Calculated properties

compound & case & method & remark & frequency of the highest harmonic H mode [cm-1] & Bader atomic charge of H [e] \\
\hline
O vacancy holding one H in amorphous In-Ga oxide (In:Ga = 3:1) & defect charge +1, three In–H bonds of 1.88, 2.16 and 2.44 Å, nearest O at 2.55 Å from H & r2SCAN & a learned potential made the glass; this method's wavenumbers just missed their lab check & 1300 & -0.48 \\
one hydrogen atom at an oxygen vacancy site in amorphous InGaZnO4 with a low density of 5.53 g/cm³ & q = +1, H–Ga = 1.60 Å, H–In = 2.15 Å, nearest O at 2.61 Å from H & r2SCAN & a learned potential made the glass; this method's wavenumbers just missed their lab check & 1781 & -0.45 \\
O vacancy holding one H in amorphous In-Zn oxide (In:Zn = 1:1) & +1 charge state, H coordinated to one Zn (1.71 Å) and two In (1.99, 2.13 Å), nearest O 2.74 Å from H & r2SCAN & a learned potential made the glass; this method's wavenumbers just missed their lab check & 1348 & -0.48 \\
H at an interstitial site in amorphous In-Ga-Zn oxide (In:Ga:Zn = 2:2:1 at. ratio) & -1 charge state, H–Ga bond length 1.57 Å, shortest H···O distance 2.74 Å & r2SCAN & a learned potential made the glass; this method's wavenumbers just missed their lab check & 1841 & -0.42 \\
interstitial H in non-crystalline Ga-Zn oxide of metal ratio Ga:Zn = 1:2 & defect charge -1, three Zn–H bonds of 1.63, 1.73 and 1.97 Å, nearest O at 2.47 Å from H & r2SCAN & a learned potential made the glass; this method's wavenumbers just missed their lab check & 1540 & -0.43 \\
single hydrogen atom at an oxygen vacancy site in amorphous In-Ga-Zn oxide, cation ratio In:Ga:Zn = 2:1:3 & charge -1, with H bonded to Ga at 1.59 Å, Zn at 1.81 Å, In at 2.39 Å, and 2.58 Å from the nearest O & r2SCAN & a learned potential made the glass; this method's wavenumbers just missed their lab check & 1769 & -0.46 \\
H at an interstitial site in amorphous In-Ga-Zn oxide (In:Ga:Zn = 3:1:1 at. ratio) & -1 charge state, H–In bond lengths 1.81 Å and 1.86 Å, shortest H···O distance 2.15 Å & r2SCAN & a learned potential made the glass; this method's wavenumbers just missed their lab check & 1567 & -0.38 \\
O vacancy holding one H in amorphous In-Zn oxide (In:Zn = 1:5) & q = +1, H–Zn = 1.70 Å, H–In = 1.98 Å, nearest O at 2.54 Å from H & r2SCAN & a learned potential made the glass; this method's wavenumbers just missed their lab check & 1481 & -0.46 \\